DFT results

aqueous [Al(NO3)(OH)(H2O)4]⁺, octahedral, singlet, ligand bound by 1 O; ligand, in any protonation state: nitrate
functional: B3LYP-D4/C-PCM with no outer waters
r(Al–O_lig): 1.973 Å
r(Al-OH): 1.764 Å
shortest Al–Ow bond distance: 1.920 Å
longest Al–OH2 bond length: 1.959 Å